Calculated properties

When the TS geometry for migration of atomic fluorine into Mo(111) (F loading 9.7 atoms/nm² (5 per cell), one atom—the most weakly bound—between its preferred sites ≤ 2.15 Å and 2.15–4.3 Å deep, rest of the layer on the surface) is calculated with rev-vdW-DF2, the maximum displacement d_max of any host atom in response to all F in the supercell is 0.53 Å and the energy cost of the host-lattice distortion caused by all F atoms in the cell together is 2.80 eV. When SiHI2 on Ni/Si-terminated NiSi(111) with 5.2 preadsorbed I atoms/nm² (surface cell area 1.16 nm²) is calculated with r²SCAN+rVV10//rev-vdW-DF2 (remark: the same calculation in rev-vdW-DF2 missed its lab check on clean surfaces; the layer rearranges into a higher form than its reference, and a lower one may exist; an adsorbed state may be short-lived), the reaction energy to form it from the gases HI, SiH4 and H2 is -1.64 eV and the adsorption energy difference from the bare surface (positive if weaker) is 1.30 eV. We ran rev-vdW-DF2 on SiCl3I* → SiCl3* + I* on Co/Si-terminated CoSi2(110) (remark: not checked against measurements) and found that its reaction energy with each species adsorbed separately is -1.26 eV. We ran r²SCAN with a full core hole on an O atom (neighbours Ga at 1.88 Å (which has 5 O), Ga at 2.00 Å (5 O), In at 2.17 Å (6 O)) in amorphous In-Ga-Zn oxide (In:Ga:Zn = 3:1:1) (defect-free, quenched sample 5, 1 eV broadening, energy scale calibrated to ZnO's measured peak) (remark: not checked against measurements; a learned potential made the glass) and found that its maximum cross-section σ_max of the 1st of 2 O K-edge absorption peaks is 1.41 Mb and its peak absorption cross section at the oxygen K edge (2nd peak out of 2) is 0.71 Mb. When the band of the torsion of OH2 bonded to La (mixed with the rock of OH2 bonded to La; one mode per cell) at the reacting site after the step La-O-H* + Hf(NMe2)4 → La-O-Hf(NMe2)3* + HNMe2 (earlier: LaCp3 binds at O-H and loses Cp as CpH, then H2O replaces the grafted group's Cp with OH, releasing CpH (twice)) on hydroxylated α-cristobalite SiO2(101) (single silanols, 4.9 OH/nm²) (cell area 1.6 nm²) is calculated with r²SCAN+rVV10 (remark: such values missed their lab check in r2SCAN+rVV10; other bonds also changed, which the equation doesn't show; the product may have lower forms), the vibrational frequency in the harmonic approximation is 530 cm-1 and the ω_harm (D in place of H) is 393 cm-1. We ran BEEF-vdW on rev-vdW-DF2 geometries on an ordered monolayer of the phosphonic acid C6H7O3P (R-PO(OH)2 → RPO3H* + ½ H2, R = phenyl) on bare (001) face of tetragonal W2N adopting the β-Mo2N structure (3.64 molecules/nm², 2 per cell) (remark: not checked against measurements; the uncoated surface has a lower, rebuilt form) and found that its ΔE_rxn per molecule (vs uncoated surface + gas, negative if favourable) is -3.25 eV. We ran RPBE//r²SCAN+rVV10 on the reaction O-H* + MgCp2 → O-Mg(C5H5)* + CpH (first ligand exchange) on hydroxylated wz-ZnO ((10-10)) with surface densities of 3.0 terminal OH, 3.0 bridging OH and 3.0 H2O per nm² (1.34 nm² surface cell) (remark: not checked against measurements) and found that its overall reaction energy at the best site found, separated reactants to separated products is -0.64 eV. When a foreign Ag atom on the (111) crystal face of Co [Fm-3m, cubic] (unreconstructed stepped (332) surface, 11.3 Å wide terraces, close-packed B steps with triangular microfacets, decorated with one Ag adatom every 7.3 Å along the edge) is calculated with DFT-PBEsol, the vertical distance above the unrelaxed step edge is 0.16 Å, the signed horizontal distance from the ideal, unrelaxed step edge (downhill positive) is 2.27 Å and the shortest silver-cobalt distance is 2.60 Å.